compound, case, functional, remark, "effect of solute on work of separation, per solute atom, Rice-Wang (positive = cohesion-enhancing, negative = embrittling), TiSi2-side fracture surface carrying the solute [eV]"
interstitial F at the coincidence interface of C54 TiSi2(001) with two sheets of graphene, "one solute atom per 0.59 nm², matched at 1:4 surface cells, rotated by 0.1°, graphene strained by -2.8% and -3.4%, with a the shortest axis and c the longest", rev-vdW-DF2, "the same calculation in r2SCAN missed its lab check; an idealized interface, with no sites tried inside the graphene", -0.93